First-principles data

As2Se3 (P21/m) by r2SCAN+rVV10 -> compression modulus 29 GPa [expt.: As2Se3 (amorphous): bulk modulus 14.37 GPa (298 K, adiabatic)]
BaScP (P4/nmm) by r2SCAN+rVV10 -> partial DOS of Ba 5d states at E_F per eV and Ba atom 0.51, partial DOS of Sc 3d states at E_F per eV and Sc atom 0.99, partial DOS of P 3p states at E_F per eV and P atom 0.11
RbYBeTe3 (Cmcm) by r2SCAN+rVV10 -> distance between the nearest beryllium and tellurium atoms 2.47 Å, distance between the nearest yttrium and tellurium atoms 3.03 Å, distance between the nearest rubidium and tellurium atoms 3.64 Å
Sc4Rh3Al (P4/mmm) by DFT (r2SCAN) -> shear modulus of elasticity 47.0 GPa, modulus of elasticity in tension 125 GPa, ν 0.34, theoretical density 6.20 g/cc, incompressibility K 127 GPa, universal elastic anisotropy index 0.77
K2AgRuBr6 (R-3m) by r2SCAN+rVV10 -> 4p orbital population per Br atom (occupied states) 5.5, band center ε_4p − E_VBM of occupied Br states -2.84 eV
RhIrCuGe (F-43m) by DFT (r2SCAN) -> reflectivity (450 nm) 49 %, reflectivity (550 nm) 52 %, reflectivity (633 nm) 57 %, reflectivity (650 nm) 57 %
Ti4Pd3Cu2 (C2/m) by DFT (r2SCAN) -> ΔH_f -0.4 eV atom⁻¹
FeZrI6 (P-31m) by r2SCAN+U+rVV10 -> ΔH_f -0.8 eV atom⁻¹
Mg2NbGa4 (I4/mmm) by DFT (r2SCAN) -> ε_2 at 0.5 eV excluding the intraband (Drude) term 44, ε_2 at 0.75 eV excluding the intraband (Drude) term 38, ε_2 at 1 eV excluding the intraband (Drude) term 26, ε_2 at 1.25 eV excluding the intraband (Drude) term 18, ε_2 at 1.5 eV excluding the intraband (Drude) term 14, ε_2 at 2 eV excluding the intraband (Drude) term 14
Tl5CrSe4 (C2/m) by r2SCAN+rVV10 -> cell volume per atom 28 A^3/atom
Rh3IrGa4 (P4/mmm) by DFT (r2SCAN) -> ⟨V_Bader⟩(Rh) 16.1 Å³, ⟨V_Bader⟩(Ir) 18.5 Å³, ⟨V_Bader⟩(Ga) 10.5 Å³
RbNaAs2O6 (C2/c) by r2SCAN shifted to the HSE06 gap -> refractive index n (λ → ∞) 1.63, high-frequency dielectric constant 2.67, 589 nm refractive index 1.65, Δn (long-wavelength limit) 0.062, optical anisotropy Δn (589 nm) 0.063, Abbe's number 46
SrMg2Au4Al (R-3m) by DFT (r2SCAN) -> L* value 84, redness (a*) 2, CIELAB b* (+ yellow, − blue) -6, metric chroma C*_ab 6
Ta2Ga3Al4 (C2/m) by DFT (r2SCAN) -> (ρλ)_max (worst transport axis) 29.1 ×10⁻¹⁶ Ω m²
Ti3NbFe4 (P4/mmm) by DFT (r2SCAN) (remark: metallic, and in good metals electrons carry most of the heat) -> B/G 1.75, v_l 5.32 km s⁻¹, transverse sound velocity 3.03 km s⁻¹, average sound speed v_avg 3.37 km s⁻¹, Debye temperature θ_D 418 K, minimum phonon thermal conductivity 1.1 W/(m K)
RbCuGaF6 (C2) by r2SCAN+U -> electric field gradient V_zz at Rb -5.32 ×10²¹ V/m², EFG asymmetry parameter η at the Rb site 0.07, absolute value of the nuclear quadrupole coupling constant of rubidium 17.2 MHz, Rb NQR frequency ν_NQR (highest line) 8.60 MHz, electric field gradient V_zz at Cu -27.0 ×10²¹ V/m², EFG asymmetry parameter η at the Cu site 0.08
ScZr5In3 (P63/mcm) by DFT (r2SCAN) -> (ρλ)_max (worst transport axis) 39.5 ×10⁻¹⁶ Ω m², degree of spin polarization of the current -5 %
KCa2AtO6 (R3) by DFT (r2SCAN) -> energy spacing of the two uppermost valence bands 0.03 eV
SrGa2SiO6 (C2/c) by r2SCAN + spin-orbit coupling -> r2SCAN band gap with spin-orbit coupling 3.64 eV
La3Pd4Si2 (C2/m) by DFT (r2SCAN) -> energy width ΔE of the hyperbolic window 0.00 eV, interband ε_2 averaged over 800–2500 nm 31
YPt7Sb2 (I4/mmm) by DFT (r2SCAN) -> L* value 81, redness (a*) 0.00, CIELAB b* (+ yellow, − blue) 3, metric chroma C*_ab 3
MgZr3N (Pm-3m) by DFT (r2SCAN) -> distance between the nearest zirconium and nitrogen atoms 2.26 Å, distance between the nearest magnesium and zirconium atoms 3.19 Å
Sr2CaSn8 (C2/m) by DFT (r2SCAN) -> energy width ΔE of the hyperbolic window 0.00 eV, interband ε_2 averaged over 800–2500 nm 38
Co2Pd5Pt4 (P2/m) by DFT (r2SCAN) -> Co-projected spin moment magnitude from a calculation with spin-orbit coupling 2.29 Bohr magnetons, Pd-projected spin moment magnitude from a calculation with spin-orbit coupling 0.26 Bohr magnetons, Pt-projected spin moment magnitude from a calculation with spin-orbit coupling 0.40 Bohr magnetons, total spin moment M_spin with spin–orbit coupling (SOC) 7.20 μB per formula unit